Zn4Rh3MgSr2 [P-4m2] was studied in r2SCAN, where its colour CIELAB (L*) equals 80, its colour CIELAB (a*) equals 0.00, its colour CIELAB (b*) equals 4 and its colour CIELAB (C*) equals 4.

Within r2SCAN, Al3PdIr2 [P4/mmm] is found to have a colour CIELAB (L*) of 76, a colour CIELAB (a*) of 0.00, a colour CIELAB (b*) of 11 and a colour CIELAB (C*) of 11.

Within r2SCAN, ZrTi [Pmc21] is found to have a colour CIELAB (L*) of 82, a colour CIELAB (a*) of -1, a colour CIELAB (b*) of 0.00 and a colour CIELAB (C*) of 1.

Within r2SCAN, Sn3Mg4Ba [P4/mmm] is found to have a colour CIELAB (L*) of 79, a colour CIELAB (a*) of -2, a colour CIELAB (b*) of -5 and a colour CIELAB (C*) of 5.

Within r2SCAN, Al4Pd3RhLa2 [P-4m2] is found to have a colour CIELAB (L*) of 81, a colour CIELAB (a*) of -1, a colour CIELAB (b*) of 10 and a colour CIELAB (C*) of 10.

Within r2SCAN, Ru2NiSi [P4/mmm] is found to have a colour CIELAB (L*) of 79, a colour CIELAB (a*) of 2, a colour CIELAB (b*) of 1 and a colour CIELAB (C*) of 2.

Ni3Y3Si [C2/m] was studied in r2SCAN, where its colour CIELAB (L*) equals 79, its colour CIELAB (a*) equals 0.00, its colour CIELAB (b*) equals 4 and its colour CIELAB (C*) equals 4.

Within r2SCAN, Hf5Ge3B [P63/mcm] is found to have a colour CIELAB (L*) of 75, a colour CIELAB (a*) of -3, a colour CIELAB (b*) of -2 and a colour CIELAB (C*) of 4.

Within r2SCAN, EuRu2GeAs [I4mm] is found to have a colour CIELAB (L*) of 72, a colour CIELAB (a*) of 0.00, a colour CIELAB (b*) of 1 and a colour CIELAB (C*) of 1.

LaCu4Si3 [P4/mmm] was studied in r2SCAN, where its colour CIELAB (L*) equals 68, its colour CIELAB (a*) equals 4, its colour CIELAB (b*) equals -6 and its colour CIELAB (C*) equals 7.

Within r2SCAN, Zn5GaAl2 [Immm] is found to have a colour CIELAB (L*) of 96, a colour CIELAB (a*) of 0.00, a colour CIELAB (b*) of 0.00 and a colour CIELAB (C*) of 0.00.

Within r2SCAN+rVV10, Cu3WTe4 [P-43m] is found to have a colour CIELAB (L*) of 72, a colour CIELAB (a*) of -6, a colour CIELAB (b*) of 12 and a colour CIELAB (C*) of 13.

ZnMg3La [P21/m] was studied in r2SCAN, where its colour CIELAB (L*) equals 86, its colour CIELAB (a*) equals -1, its colour CIELAB (b*) equals 3 and its colour CIELAB (C*) equals 3.

Rh3NiY2 [R-3m] was studied in r2SCAN, where its colour CIELAB (L*) equals 81, its colour CIELAB (a*) equals 1, its colour CIELAB (b*) equals -1 and its colour CIELAB (C*) equals 1.

Ca2PdSi [R3m] was studied in r2SCAN+rVV10, where its colour CIELAB (L*) equals 76, its colour CIELAB (a*) equals 9, its colour CIELAB (b*) equals 15 and its colour CIELAB (C*) equals 17.

Within r2SCAN, Al3InPd4La2 [P-4m2] is found to have a colour CIELAB (L*) of 83, a colour CIELAB (a*) of -4, a colour CIELAB (b*) of 16 and a colour CIELAB (C*) of 16.

Zn2Cu3Ni4 [C2/m] was studied in r2SCAN, where its colour CIELAB (L*) equals 80, its colour CIELAB (a*) equals 2, its colour CIELAB (b*) equals 3 and its colour CIELAB (C*) equals 4.

La6As5F [C2/m] was studied in r2SCAN+rVV10, where its colour CIELAB (L*) equals 62, its colour CIELAB (a*) equals -1, its colour CIELAB (b*) equals 0.00 and its colour CIELAB (C*) equals 1.

Sc2MgAg3 [P4/mmm] was studied in r2SCAN, where its colour CIELAB (L*) equals 77, its colour CIELAB (a*) equals -2, its colour CIELAB (b*) equals 6 and its colour CIELAB (C*) equals 6.

Within r2SCAN, PtTmAs [P63/mmc] is found to have a colour CIELAB (L*) of 71, a colour CIELAB (a*) of 5, a colour CIELAB (b*) of 3 and a colour CIELAB (C*) of 5.

InAu5Sb [P4/mmm] was studied in r2SCAN, where its colour CIELAB (L*) equals 90, its colour CIELAB (a*) equals -1, its colour CIELAB (b*) equals 6 and its colour CIELAB (C*) equals 7.

La2Ir4AgGe3 [P-4m2] was studied in r2SCAN, where its colour CIELAB (L*) equals 76, its colour CIELAB (a*) equals 4, its colour CIELAB (b*) equals -1 and its colour CIELAB (C*) equals 5.

SnSc2P [R-3m] was studied in r2SCAN, where its colour CIELAB (L*) equals 73, its colour CIELAB (a*) equals 1, its colour CIELAB (b*) equals 0.00 and its colour CIELAB (C*) equals 1.

Ba4ZnIn3 [P4/mmm] was studied in r2SCAN, where its colour CIELAB (L*) equals 84, its colour CIELAB (a*) equals 0.00, its colour CIELAB (b*) equals 2 and its colour CIELAB (C*) equals 2.